Calculated properties

Crystal, System, Functional, Remark, Result
"amorphous HfO2 with an OH density of 6.7 nm⁻², functionalized through Mo(cht)(CO)3 → Mo(cht)(CO)2* + CO, cht = cycloheptatriene", "reaction Mo(cht)(CO)2* + H2 → Mo(cht)(CO)2(H2) (which leaves the surface), 1.19 nm² periodic slab model", HSE06-D3(BJ)//r2SCAN+rVV10, not checked against measurements; one patch of a glass that a learned potential made; the precursor's own reaction is doubtful; the reference surface relaxed to a lower form; the surface rearranged as it relaxed, "ΔE_r for forming the adsorbed products from the non-interacting reactants 0.08 eV; reaction energy including product desorption, relative to the separated reactants 1.36 eV; product desorption energy 1.28 eV"
clean TiN(100), "tricarbonyl(1,3-cyclohexadiene)ruthenium adsorbed on a full inhibitor layer of 3-hexyne (bound by hexyne → C6H9* + ½ H2; 2.8 per nm²), less one molecule per cell,, 1.78 nm² periodic slab model", transition-state theory on rev-vdW-DF2//r2SCAN+rVV10, not checked against measurements; with estimated vibrations, activation energy of non-dissociative desorption at 250 °C (Arrhenius) 0.74 eV; log10 of the molecular desorption rate constant in s⁻¹ at 150 °C 11.0; log10 of the molecular desorption rate constant in s⁻¹ at 250 °C 12.7